DFT results

With HSE06, we obtain for V_{O} in magnesium monoxide (charge +1, spin 1/2, about Oh symmetry, nucleus: Mg with 6 O at 2.09 to 2.14 Å, 2.91 Å from the atom with the most spin, mean of 24 alike) a quadrupole coupling eQVzz/h of ²⁵Mg of 1.07 MHz, a field-gradient asymmetry η of 0.53 and a net spin on the atom (in its Voronoi cell) of 0.001 electrons.